Computed values

When Ga-site-doped GaP (F-43m) with 7.7×10²⁰ Si atoms per cm³ (3.12% of that sublattice) (periodic charge-neutral doping, pristine r2SCAN lattice constants, SOC not included) is calculated with TASK on r2SCAN geometries (remark: the same calculation in HSE06 missed its lab check; the sampled k-points may miss some valleys), the Fermi energy measured from the top of the valence band is 2.505 eV, the optical effective mass of electrons m*_opt is 0.426 m_0 and the bare plasma energy is 1.58 eV.
When α-Ga2O3 (R-3c) with Ce on 3.12% of the Ga sites (1.3×10²¹ cm⁻³) (periodic array of neutral dopants, at the undoped r2SCAN lattice, no spin-orbit coupling) is calculated with TASK on r2SCAN geometries (remark: the same calculation in HSE06 missed its lab check; dopant states pin the Fermi level, so the carrier count is an estimate), the Fermi energy measured from the top of the valence band is 5.064 eV.
When ZnSe (F-43m) with Cl on 3.12% of the Se sites (6.9×10²⁰ cm⁻³) (periodic array of neutral dopants, at the undoped r2SCAN lattice, no spin-orbit coupling) is calculated with LAK on r2SCAN geometries (remark: the same calculation in HSE06 missed its lab check; the sampled k-points may miss some valleys), the Fermi energy measured from the top of the valence band is 3.308 eV, the energy upshift ΔE of the fundamental absorption edge is 1.109 eV, the optical effective mass of electrons m*_opt is 0.417 m_0 and the bare plasma energy is 1.51 eV.
When α-Ga2O3 (R-3c) doped with Si on 3.12% of the Ga sites (1.3×10²¹ cm⁻³) (periodic charge-neutral doping, pristine r2SCAN lattice constants, SOC not included) is calculated with TASK on r2SCAN geometries (remark: the same calculation in HSE06 missed its lab check), the Fermi energy measured from the top of the valence band is 5.702 eV, the optical effective mass of electrons m*_opt is 0.451 m_0 and the bare plasma energy is 1.99 eV.
We ran DFT (r2SCAN) on Ta-substituted R3m InGaZnO4 (Ga-site fraction 4%, dopant density 4.9×10²⁰ cm⁻³) (crystal with separate Ga and Zn layers, neutral dopants in a periodic supercell, undoped r2SCAN lattice parameters, without SOC) (remark: the same calculation in HSE06 missed its lab check) and found that its Fermi energy measured from the top of the valence band is 2.856 eV, its energy upshift ΔE of the fundamental absorption edge is 1.114 eV, its optical effective mass of electrons m*_opt is 0.419 m_0 and its bare plasma energy is 1.80 eV.
When MgZnO2:Ce (space group Pmc2₁) with Ce substituting 6.25% of Zn, [Ce_Zn] = 1.3×10²¹ cm⁻³ (chemically ordered alloy, periodic neutral impurities, r2SCAN lattice of the undoped host, spin-orbit coupling neglected) is calculated with TASK on r2SCAN geometries (remark: the same calculation in HSE06 missed its lab check), the Fermi energy measured from the top of the valence band is 4.721 eV and the energy upshift ΔE of the fundamental absorption edge is 0.953 eV.
We ran TASK on r2SCAN geometries on lanthanum-doped cubic SrTiO3 (space group Pm-3m), 12.5% Sr-site substitution, 2.1×10²¹ cm⁻³ (periodic charge-neutral doping, pristine r2SCAN lattice constants, SOC not included) (remark: the same calculation in HSE06 missed its lab check; forms that distort the whole host were lower) and found that its Fermi energy measured from the top of the valence band is 3.167 eV, its optical effective mass of electrons m*_opt is 0.835 m_0 and its bare plasma energy is 1.86 eV.
When monoclinic β-Ga2O3 (C2/m) with 2.5% of the Ga atoms replaced by Ta (9.5×10²⁰ cm⁻³) (uncharged dopants in a regular array, each next to 6 oxygen atoms, r2SCAN lattice as before doping, mirror-only site symmetry, SOC ignored) is calculated with LAK on r2SCAN geometries (remark: the same calculation in HSE06 missed its lab check), the Fermi energy measured from the top of the valence band is 4.328 eV, the energy upshift ΔE of the fundamental absorption edge is 1.085 eV, the optical effective mass of electrons m*_opt is 0.436 m_0 and the bare plasma energy is 1.73 eV.
We ran TASK on r2SCAN geometries on cubic ZnS (F-43m) with I on 3.12% of the S sites (8.0×10²⁰ cm⁻³) (periodic array of neutral dopants, at the undoped r2SCAN lattice, no spin-orbit coupling) (remark: the same calculation in HSE06 missed its lab check; the sampled k-points may miss some valleys) and found that its Fermi energy measured from the top of the valence band is 4.529 eV and its energy upshift ΔE of the fundamental absorption edge is 0.833 eV.
When hexagonal wurtzite CdSe (P6₃mc) containing 4.9×10²⁰ I per cm³ on Se sites, 2.78% of them (periodic doping, neutral charge state, lattice vectors held at pristine r2SCAN+rVV10 values, SOC off) is calculated with HSE06 on r2SCAN geometries (remark: this method missed its lab check), the Fermi energy measured from the top of the valence band is 2.634 eV, the energy upshift ΔE of the fundamental absorption edge is 1.233 eV, the optical effective mass of electrons m*_opt is 0.314 m_0 and the bare plasma energy is 1.47 eV.
We ran TASK on r2SCAN geometries on hexagonal wurtzite CdSe (P6₃mc) containing 4.9×10²⁰ Br per cm³ on Se sites, 2.78% of them (periodic doping, neutral charge state, lattice vectors held at pristine r2SCAN+rVV10 values, SOC off) (remark: the same calculation in HSE06 missed its lab check) and found that its Fermi energy measured from the top of the valence band is 2.990 eV, its energy upshift ΔE of the fundamental absorption edge is 1.053 eV, its optical effective mass of electrons m*_opt is 0.344 m_0 and its bare plasma energy is 1.40 eV.
When Sn-doped BAs (F-43m, 3.12% of B sites substituted, 1.1×10²¹ cm⁻³) (periodic charge-neutral doping, pristine r2SCAN lattice constants, SOC not included) is calculated with DFT (r2SCAN) (remark: the same calculation in HSE06 missed its lab check), the Fermi energy measured from the top of the valence band is 1.531 eV, the optical effective mass of electrons m*_opt is 0.376 m_0 and the bare plasma energy is 2.05 eV.
When MgZnO2:Sb (Pmc2₁, No. 26) with Sb substituting for 3.12% of the Zn (6.6×10²⁰ cm⁻³) (ordered alloy, neutral dopants (periodic supercell), pristine r2SCAN lattice, site symmetry Cs, spin-orbit coupling excluded) is calculated with LAK on r2SCAN geometries (remark: the same calculation in HSE06 missed its lab check; another form is close in energy, and other methods may prefer it), the Fermi energy measured from the top of the valence band is 3.672 eV, the energy upshift ΔE of the fundamental absorption edge is 0.823 eV, the optical effective mass of electrons m*_opt is 0.492 m_0 and the bare plasma energy is 1.36 eV.
We ran TASK on r2SCAN geometries on silicon-doped cubic BN (space group F-43m), 3.12% B-site substitution, 2.7×10²¹ cm⁻³ (periodic charge-neutral doping, pristine r2SCAN lattice constants, SOC not included) (remark: the same calculation in HSE06 missed its lab check) and found that its Fermi energy measured from the top of the valence band is 6.001 eV, its optical effective mass of electrons m*_opt is 0.424 m_0 and its bare plasma energy is 2.94 eV.
We ran HSE06 on r2SCAN geometries on AlP (F-43m) with S on 6.25% of the P sites (1.5×10²¹ cm⁻³) (periodic array of neutral dopants, at the undoped r2SCAN lattice, no spin-orbit coupling) (remark: this method missed its lab check) and found that its Fermi energy measured from the top of the valence band is 2.819 eV, its optical effective mass of electrons m*_opt is 0.433 m_0 and its bare plasma energy is 2.20 eV.
When Sb-site-doped GaSb (F-43m) with 5.5×10²⁰ Se atoms per cm³ (3.12% of that sublattice) (periodic doping, neutral charge state, lattice vectors held at pristine r2SCAN+rVV10 values, SOC off) is calculated with DFT (r2SCAN) (remark: the same calculation in HSE06 missed its lab check; the Fermi level is uncertain; the sampled k-points may miss some valleys), the Fermi energy measured from the top of the valence band is 0.923 eV and the energy upshift ΔE of the fundamental absorption edge is 0.466 eV.
When CdSe:Al (wurtzite, P63mc) with Al_Cd on 6.25% of the Cd sublattice, 1.1×10²¹ cm⁻³ (periodic doping, neutral charge state, lattice vectors held at pristine r2SCAN+rVV10 values, SOC off) is calculated with DFT (r2SCAN) (remark: the same calculation in HSE06 missed its lab check; the Fermi level is uncertain), the Fermi energy measured from the top of the valence band is 2.511 eV and the energy upshift ΔE of the fundamental absorption edge is 1.448 eV.